When Mn2SbO6 [P42/mnm] is calculated with r2SCAN+rVV10, the atomic volume is 10.3 Å^3/atom.
When CaBF5 [I-4m2] is calculated with DFT-HSE06, the theoretical energy band gap is 9.10 eV.
We ran DFT-r2SCAN on LiMnVF6 [P42nm] and found that its E_f is -3.14 eV per atom.
When Ag2Ir4Tc3Li3 [P-6m2] is calculated with DFT-r2SCAN, the atomic volume is 14.5 Å^3/atom.